Simulation summary

1. a free-standing (101) film of 2 cation layers cut from tetragonal (P42/nmc) HfO2, indexed on a 3.6 × 3.6 × 5.2 Å cell, with 4 × (O replaced by 2 F) on each face per 45 Å² cell: r2SCAN+rVV10 (remark: not checked against measurements; the film left that phase as it relaxed, and what it became depends on the search; the phase may yet survive in DFT) separation of cation layers 1 and 2 (layer 1 outermost, mean of the two faces) 3.696 Å
2. amorphous MoO3 with 4.1 × 10¹⁴ OH/cm² (model of Mo native oxide), reaction O-H* + HfCl4 → O-HfCl3* + HCl, surface cell area 1.46 nm², p = 10 Pa: transition-state theory on optB88-vdW//r2SCAN+rVV10 (remark: r2SCAN+rVV10 missed its lab check on sticking probabilities; one patch of a glass that a learned potential made) base-10 logarithm of the per-site net rate in s⁻¹ at 150 °C, assuming no competing reactions 4.1, base-10 logarithm of the per-site net rate in s⁻¹ at 250 °C, assuming no competing reactions 4.1, base-10 logarithm of the per-site net rate in s⁻¹ at 350 °C, assuming no competing reactions 3.9, base-10 logarithm of the per-site net rate in s⁻¹ at 450 °C, assuming no competing reactions 3.7
3. isolated neutral H–Ta atom pair, lowest-energy electronic solution found, head-on encounter, energy as ECM: scalar-relativistic r2SCAN (remark: not checked against measurements) distance of closest approach r0 at E = 300 eV 0.3665 Å, distance of closest approach r0 at E = 1000 eV 0.2216 Å, distance of closest approach r0 at E = 3000 eV 0.128 Å
4. interstitial H near the interface of Al2O3 on As-terminated In0.5Ga0.5As(001), 9.2 Å into the In0.5Ga0.5As from interface 1, the upper As-terminated (001) face of In0.5Ga0.5As against Al2O3, bonded to 1 As + 1 In at charge +1, bonded to 1 Ga at charge -1: DFT-HSE06 (remark: one site in one model) net spin magnetic moment in charge state +1 0.00 μ_B, minimum bond length at the H atom (H–As bond), charge state +1 1.528 Å, intrinsic atomic orbital charge, H atom, q = +1 -0.04 e